β-Ga2O3 (C2/m), In on Ga's site next to interstitial O / r2SCAN meta-GGA / metastable transition level above valence band (0/-1) 2.12 eV / metastable transition level above valence band (-1/-2) 2.17 eV
monoclinic HfO₂ (No. 14), pair made of an In dopant on a Hf site and a Sr dopant on a Hf site / HSE06 hybrid DFT (remark: the host may rearrange around In_Hf–Sr_Hf(0)) / metastable transition level above valence band (+1/0) 0.01 eV / metastable transition level below conduction band (+1/0) 5.68 eV
wurtzite ZnO, pair made of a Ga dopant on a Zn site and a Sn dopant on a Zn site / HSE06 hybrid DFT / metastable transition level above valence band (+3/+2) 2.06 eV / metastable transition level below conduction band (+3/+2) 0.47 eV / metastable transition level above valence band (+2/+1) 1.97 eV / metastable transition level below conduction band (+2/+1) 0.56 eV
wurtzite GaN (No. 186), pair made of a missing N atom and interstitial H / HSE06 hybrid DFT / metastable transition level above valence band (+1/0) 2.05 eV / metastable transition level below conduction band (+1/0) 1.14 eV
diamond-cubic Ge (No. 227), pair made of substitutional C and interstitial F / HSE06 hybrid DFT / metastable transition level above valence band (+1/0) 0.73 eV / metastable transition level below conduction band (+1/0) 0.02 eV
monoclinic ZrO2 (P21/c), C on O's site next to Ge on Zr's site / HSE06 hybrid DFT / metastable transition level above valence band (-1/-2) 3.02 eV / metastable transition level below conduction band (-1/-2) 2.19 eV / metastable transition level above valence band (-2/-3) 5.04 eV / metastable transition level below conduction band (-2/-3) 0.17 eV
InGaZnO₄ (No. 10), pair made of a missing O atom and interstitial H, ordered alloy / HSE06 hybrid DFT (remark: v_O–H_i(+3) may not be converged) / metastable transition level above valence band (+3/+2) 2.56 eV / metastable transition level below conduction band (+3/+2) 0.42 eV
anatase TiO₂ (No. 141), pair made of a N dopant on an O site and an Y dopant on a Ti site / r2SCAN meta-GGA (remark: N_O–Y_Ti(+6) may not be converged; the host may rearrange around N_O–Y_Ti(+6)) / metastable transition level above valence band (+6/+5) 0.93 eV
bixbyite Sc₂O₃, pair made of a missing O atom and interstitial H / r2SCAN meta-GGA (remark: the atom fills the vacancy) / metastable transition level above valence band (+2/+1) 0.27 eV
HfZrO₄ (No. 7), pair made of a Ga dopant on a Hf site and a Mg dopant on a Hf site, ordered alloy / HSE06 hybrid DFT (remark: the host may rearrange around Ga_Hf–Mg_Hf(-1)) / metastable transition level above valence band (-1/-2) 1.79 eV / metastable transition level below conduction band (-1/-2) 3.79 eV
4H-SiC, pair made of a Cl dopant on a C site and interstitial O / HSE06 hybrid DFT / metastable transition level above valence band (+3/+2) 1.90 eV / metastable transition level below conduction band (+3/+2) 1.24 eV
β-Si₃N₄, pair made of a Ge dopant on a Si site and interstitial O / HSE06 hybrid DFT / metastable transition level above valence band (0/-1) 2.54 eV / metastable transition level below conduction band (0/-1) 3.24 eV
cassiterite (SnO₂), pair made of a missing Sn atom and interstitial H / r2SCAN meta-GGA (remark: the host may rearrange around v_Sn–H_i(0); v_Sn–H_i can rearrange into a lower defect) / metastable transition level above valence band (0/-1) 0.94 eV
α-quartz SiO₂, pair made of a Zr dopant on a Si site and interstitial Cu / r2SCAN meta-GGA / metastable transition level above valence band (+1/0) 5.09 eV
CuAu-type InGaAs₂, pair made of a Si dopant on an In site and a missing As atom, ordered alloy / HSE06 hybrid DFT / metastable transition level above valence band (+2/+1) 0.56 eV / metastable transition level below conduction band (+2/+1) 0.07 eV
corundum (Al₂O₃), pair made of a Si dopant on an Al site and a Si dopant on an Al site / HSE06 hybrid DFT / metastable transition level above valence band (-1/-2) 6.27 eV / metastable transition level below conduction band (-1/-2) 1.83 eV